{"compound": "gas-phase dissociation SiMe2(SMe) → SiMe2 + SMe", "method": "ωB97M-V//ωB97X-D3(BJ)", "remark": "not checked against measurements", "energy required to break the bond at T = 0 K [eV]": 2.56}
{"compound": "gas-phase dissociation Zr(OMe)4(NH3) → Zr(OMe)3(NH3) + OCH3", "method": "r2SCAN-D4//ωB97X-D3(BJ)", "remark": "not checked against measurements", "energy required to break the bond at T = 0 K [eV]": 4.59}